{"compound": "In segregated at the Σ5 (310)[001] symmetric tilt grain boundary in bcc Mo", "system": "one solute atom per 0.78 nm²", "method": "PBEsol", "remark": "the same calculation in r2SCAN missed its lab check", "minimum segregation energy over all sites, relative to a substitutional site in bulk Mo (negative if bound) [eV]": -0.60}